Computed values

InGaZnO<sub>4</sub> in the amorphous state, Zn atom (neighbours O at 2.00, 2.09, 2.09 and 2.17 Å; H at 1.71 Å; nearest metal In at 3.01 Å; 1.71 Å from the defect) at an O vacancy holding two H (charge 0; as two H on metals; the missing O was bonded to 2 Ga and 1 Zn; nearest metals Ga at 1.9 Å, Zn at 2.1 Å, Ga at 2.5 Å, Ga at 3.1 Å and Zn at 3.4 Å)
functional: LAK ΔSCF on r2SCAN geometries
remark: not checked against measurements; a learned potential made the glass
core-level Zn 2p binding-energy shift (relative to its element's mean in the defect-free film): -0.04 eV

a-InGaZnO (In:Ga:Zn = 1:1:4), metal atom (of those within 4 Å) whose 1s level changes most at an O vacancy (charge +2)
functional: r2SCAN ΔSCF
remark: not checked against measurements; a learned potential made the glass; without the cell's charged background, about 0.2 eV higher per unit of positive charge; some sites include a lasting rearrangement of the glass
core-level Zn 2p binding-energy shift (relative to its element's mean in the defect-free film, mean over the 7 sites where it's bonded to 3 O): 0.87 eV
core-level Zn 2p binding-energy shift (relative to its element's mean in the defect-free film, mean over the 4 sites where it's bonded to 4 O): 0.39 eV